DFT results

With r2SCAN, we obtain for Ni on the Al site at the coincidence interface between NiAl(110) and Ta-terminated TaN(0001) in the WC structure (one antisite atom per 1.51 nm², 13:20 coincidence of surface cells, 16.1° rotation, TaN strained by 1.5% and -0.6%) (remark: not checked against measurements; an idealized interface, with no sites tried inside the TaN; the host has moments that may be an artifact; the conductor would break within itself first) a free-surface segregation energy from a substitutional site in bulk NiAl (negative if bound) (antisite atom on the TaN fracture surface) of 1.13 eV.